formula, space group, functional, result
La2Ni5B4, No. 12, DFT-r2SCAN, imaginary dielectric function ε2 (interband only) at 3 eV 13; imaginary dielectric function ε2 (interband only) at 5 eV 7.7
Sr2PdAu3Sn4, No. 115, DFT-r2SCAN, imaginary dielectric function ε2 (interband only) at 3 eV 11; imaginary dielectric function ε2 (interband only) at 5 eV 5.7
Ta2Nb5, No. 166, DFT-r2SCAN, imaginary dielectric function ε2 (interband only) at 0.5 eV 32; imaginary dielectric function ε2 (interband only) at 0.75 eV 11; imaginary dielectric function ε2 (interband only) at 1 eV 8.7; imaginary dielectric function ε2 (interband only) at 1.25 eV 10; imaginary dielectric function ε2 (interband only) at 1.5 eV 11; imaginary dielectric function ε2 (interband only) at 2 eV 14
Y2PdAu3Ga4, No. 115, DFT-r2SCAN, imaginary dielectric function ε2 (interband only) at 3 eV 10; imaginary dielectric function ε2 (interband only) at 5 eV 6.4
LuNbOs2, No. 123, DFT-r2SCAN, imaginary dielectric function ε2 (interband only) at 0.5 eV 19; imaginary dielectric function ε2 (interband only) at 0.75 eV 18; imaginary dielectric function ε2 (interband only) at 1 eV 18; imaginary dielectric function ε2 (interband only) at 1.25 eV 17; imaginary dielectric function ε2 (interband only) at 1.5 eV 17; imaginary dielectric function ε2 (interband only) at 2 eV 31
CaLaCuZn, No. 216, DFT-r2SCAN, imaginary dielectric function ε2 (interband only) at 0.5 eV 64; imaginary dielectric function ε2 (interband only) at 0.75 eV 31; imaginary dielectric function ε2 (interband only) at 1 eV 22; imaginary dielectric function ε2 (interband only) at 1.25 eV 16; imaginary dielectric function ε2 (interband only) at 1.5 eV 14; imaginary dielectric function ε2 (interband only) at 2 eV 12
Mg6In5Ge, No. 10, DFT-r2SCAN, imaginary dielectric function ε2 (interband only) at 3 eV 10; imaginary dielectric function ε2 (interband only) at 5 eV 1.6
Ca2In2Ga, No. 12, DFT-r2SCAN, imaginary dielectric function ε2 (interband only) at 3 eV 13; imaginary dielectric function ε2 (interband only) at 5 eV 4.8